Within r²SCAN, rhombohedral KO3I is found to have a lattice parameter along the a axis of 6.234 Å, a lattice constant c of 7.863 Å, a theoretical density of 4.029 g cm⁻³, an average nearest-neighbor distance ⟨dNN⟩ of 2.044 Å and a shortest interatomic contact of 1.819 Å. In experiments on KO3I (P1), the density is 3.89 g/cm³ (298 K).
CsF2 (space group I4/mmm, #139) was studied in r²SCAN, where its lattice parameter along the a axis equals 4.176 Å, its lattice constant c equals 7.300 Å, its theoretical density equals 4.458 g cm⁻³, its average nearest-neighbor distance ⟨dNN⟩ equals 2.234 Å and its shortest interatomic contact equals 2.035 Å.
Bi_Y in monoclinic YNbO4 (1/4 substitution) was studied in r²SCAN, where its lattice parameter along the a axis equals 7.116 Å, its b equals 11.06 Å, its lattice constant c equals 5.107 Å, its ⟨d⟩ from the doped site to its 8 NNs equals 2.426 Å and its volume change per atom equals 1.855 %.
Ra_K (site 3 of 3) in K2SO3 (space group P-3m1, #164) (1/12 substitution) was studied in r²SCAN, where its lattice parameter along the a axis equals 5.964 Å, its lattice constant c equals 6.971 Å, its ⟨d⟩ from the doped site to its 17 NNs equals 3.343 Å and its volume change per atom equals 0.879 %.
Within r²SCAN, W_Si (site 1 of 2) in 4H-SiC (1/16 substitution) is found to have a lattice parameter along the a axis of 3.105 Å, a lattice constant c of 10.15 Å, a ⟨d⟩ from the doped site to its 4 NNs of 2.025 Å and a volume change per atom of 2.560 %.
Cl_Se in Y8SiSe3S4 (space group R-3m, #166) (1/6 substitution) was studied in r²SCAN, where its lattice parameter along the a axis equals 8.007 Å, its lattice constant c equals 19.60 Å, its ⟨d⟩ from the doped site to its 6 NNs equals 2.993 Å and its volume change per atom equals -0.278 %.
Within r²SCAN, Sn substituting for Pt in A15 Cr3Pt (space group Pm-3n) (1 in 8) is found to have a lattice parameter along the a axis of 4.654 Å, a ⟨d⟩ from the doped site to its 12 NNs of 2.661 Å and a volume change per atom of 1.184 %.
Ge_Si in Hf6NiSi2 (space group P-62m, #189) (1/6 substitution) was studied in r²SCAN, where its lattice parameter along the a axis equals 7.459 Å, its lattice constant c equals 3.473 Å, its ⟨d⟩ from the doped site to its 9 NNs equals 2.865 Å and its volume change per atom equals 0.372 %.
Within r²SCAN, Pd5Ag2Bi (space group C2/m) is found to have a lattice parameter along the a axis of 5.842 Å, a b of 5.842 Å and a lattice constant c of 8.301 Å.
Within r²SCAN, Ga_Si (site 6 of 6) in Si3C4 (space group Imm2, #44) (16.7% Ga doping) is found to have a lattice parameter along the a axis of 2.923 Å, a b of 3.019 Å, a lattice constant c of 31.80 Å, a ⟨d⟩ from the doped site to its 4 NNs of 2.000 Å and a volume change per atom of 2.175 %.
A (10-10)-oriented slab of GdPdSb (film thickness ~8 Å) was studied in GGA-PBEsol, where its lattice parameter along the a axis equals 4.559 Å, its b equals 7.357 Å, its average nearest-neighbor distance ⟨dNN⟩ equals 2.755 Å and its thickness between the outermost atoms equals 6.646 Å.
Within r²SCAN, VPd (space group P4/nmm, #129) is found to have a lattice parameter along the a axis of 3.053 Å, a lattice constant c of 6.068 Å, a theoretical density of 9.241 g cm⁻³, an average nearest-neighbor distance ⟨dNN⟩ of 2.565 Å and a shortest interatomic contact of 2.565 Å.
Within r²SCAN, Ga substituting for Zn in Au3Zn (space group P-6m2) (1 in 9) is found to have a lattice parameter along the a axis of 2.960 Å, a lattice constant c of 8.881 Å, a ⟨d⟩ from the doped site to its 12 NNs of 2.827 Å and a volume change per atom of 0.152 %.
Sr2FeNbO6 (space group P21/c, #14) was studied in HSE (remark: not the ground state), where its lattice parameter along the a axis equals 5.614 Å, its b equals 5.598 Å, its lattice constant c equals 9.699 Å, its theoretical density equals 5.612 g cm⁻³, its average nearest-neighbor distance ⟨dNN⟩ equals 2.094 Å and its β (conventional cell) equals 125.4 deg.
As substituting for In in corundum-type In2O3 (space group R-3c) (1 in 12) was studied in r²SCAN, where its lattice parameter along the a axis equals 5.505 Å, its lattice constant c equals 14.56 Å, its ⟨d⟩ from the doped site to its 6 NNs equals 2.177 Å and its volume change per atom equals -0.084 %.
Within r²SCAN, In2Al4P3As3 (space group P3m1, #156) is found to have a lattice parameter along the a axis of 4.030 Å and a lattice constant c of 19.95 Å.
Pd2Te2SeS (space group P3m1) was studied in r²SCAN+D3(BJ), where its lattice parameter along the a axis equals 3.859 Å, its lattice constant c equals 9.795 Å, its theoretical density equals 7.612 g cm⁻³, its average nearest-neighbor distance ⟨dNN⟩ equals 2.577 Å and its mean interlayer distance equals 9.794 Å.
Within r²SCAN, LaNiCuSi2 (space group P4/nmm, #129) is found to have a lattice parameter along the a axis of 4.114 Å, a lattice constant c of 9.756 Å, a theoretical density of 6.383 g cm⁻³, an average nearest-neighbor distance ⟨dNN⟩ of 2.537 Å and a shortest interatomic contact of 2.350 Å.
Within r²SCAN, Cl_Se (6-fold site) in SrCaMnSe3 (space group Cmcm, #63) (1/18 substitution) (remark: not the ground state) is found to have a lattice parameter along the a axis of 4.184 Å, a b of 13.76 Å, a lattice constant c of 11.09 Å, a ⟨d⟩ from the doped site to its 2 NNs of 2.667 Å and a volume change per atom of -1.003 %.
Within r²SCAN, Hf2TiSi2 (space group C2/m, #12) is found to have a lattice parameter along the a axis of 10.82 Å, a b of 3.756 Å, a lattice constant c of 9.694 Å, a theoretical density of 8.820 g cm⁻³, an average nearest-neighbor distance ⟨dNN⟩ of 2.530 Å and a β (conventional cell) of 118.2 deg.
Within GGA-PBEsol, BaMnRuP2 (space group I-4m2, #119) is found to have a lattice parameter along the a axis of 3.892 Å, a lattice constant c of 12.38 Å, a theoretical density of 6.295 g cm⁻³, an average nearest-neighbor distance ⟨dNN⟩ of 2.497 Å and a shortest interatomic contact of 2.286 Å.
Within r²SCAN, Zn_Ga (4-fold site) in Ga4AlN3P2 (space group C2, #5) (1/12 substitution) is found to have a lattice parameter along the a axis of 10.73 Å, a b of 4.889 Å, a lattice constant c of 7.610 Å, a ⟨d⟩ from the doped site to its 2 NNs of 2.016 Å and a volume change per atom of -0.080 %.
Li_Zn in ZrTiZn4 (space group F-43m, #216) (1/16 substitution) was studied in r²SCAN, where its lattice parameter along the a axis equals 7.223 Å, its ⟨d⟩ from the doped site to its 6 NNs equals 2.522 Å and its volume change per atom equals 0.095 %.
Ba2CuGa7 (space group P4mm, #99) was studied in r²SCAN, where its lattice parameter along the a axis equals 4.497 Å and its lattice constant c equals 10.81 Å.